## the gas-phase dissociation V(NMe2)4 → V(NMe2)3 + NMe2
r2SCAN-D4//ωB97X-D3(BJ) results
remark: not checked against measurements
bond dissociation energy at 0 K: 3.03 eV

## the gas-phase dissociation NH2I → NH2 + I
CCSD(T)//ωB97X-D3(BJ) results
remark: not checked against measurements
bond dissociation energy at 0 K: 1.79 eV

## removal of one bromine atom from an isolated InBrI molecule to leave InI
ωB97M-V//ωB97X-D3(BJ) results
remark: not checked against measurements
bond dissociation energy at 0 K: 1.49 eV

## the gas-phase dissociation BBr2(SH) → BBr2 + SH
B2GP-PLYP-D3(BJ)//ωB97X-D3(BJ) results
remark: not checked against measurements
bond dissociation energy at 0 K: 4.40 eV

## the gas-phase dissociation ZrCl3Br → ZrCl2Br + Cl
r2SCAN-D4//ωB97X-D3(BJ) results
remark: not checked against measurements
bond dissociation energy at 0 K: 4.94 eV

## gas-phase dissociation IrCp(C2H4) → Ir(C2H4) + Cp
CCSD(T)//ωB97X-D3(BJ) results
remark: not checked against measurements
bond dissociation energy at 0 K: 3.96 eV

## gas-phase dissociation Al(vinyl)Cl → AlCl + C2H3
PBE0-D3(BJ)//ωB97X-D3(BJ) results
remark: not checked against measurements
bond dissociation energy at 0 K: 1.88 eV

## the gas-phase dissociation RhCp(C2H4) → Rh(C2H4) + Cp
ωB97M-V//ωB97X-D3(BJ) results
remark: not checked against measurements
bond dissociation energy at 0 K: 3.12 eV

## gas-phase dissociation YCl2(NEtMe) → YCl(NEtMe) + Cl
PBE0-D3(BJ)//ωB97X-D3(BJ) results
remark: not checked against measurements
bond dissociation energy at 0 K: 5.30 eV

## removal of one hydrogen atom from an isolated GaH(NH2) molecule to leave Ga(NH2)
ωB97M-V//ωB97X-D3(BJ) results
remark: not checked against measurements
bond dissociation energy at 0 K: 1.25 eV

## gas-phase dissociation n-C5H12 → CH3CHCH2CH2CH3 + H, parent molecule: pentane
CCSD(T)//ωB97X-D3(BJ) results
remark: not checked against measurements
bond dissociation energy at 0 K: 4.19 eV

## the gas-phase dissociation InHI → InI + H
r2SCAN-D4//ωB97X-D3(BJ) results
remark: not checked against measurements
bond dissociation energy at 0 K: 1.00 eV

## the gas-phase dissociation SiHMe3 → SiMe3 + H
B2GP-PLYP-D3(BJ)//ωB97X-D3(BJ) results
remark: not checked against measurements
bond dissociation energy at 0 K: 3.92 eV

## CH2FCHF2 → CHF2 + CH2F (gas phase), parent molecule: 1,1,2-trifluoroethane
ωB97M-V//ωB97X-D3(BJ) results
remark: not checked against measurements
bond dissociation energy at 0 K: 4.01 eV

## Rh(CO)(PF3) → Rh(PF3) + CO (gas phase)
r2SCAN-D4//ωB97X-D3(BJ) results
remark: not checked against measurements
bond dissociation energy at 0 K: 1.92 eV

## gas-phase dissociation SiH(OMe) → Si(OMe) + H
ωB97M-V//ωB97X-D3(BJ) results
remark: not checked against measurements
bond dissociation energy at 0 K: 3.22 eV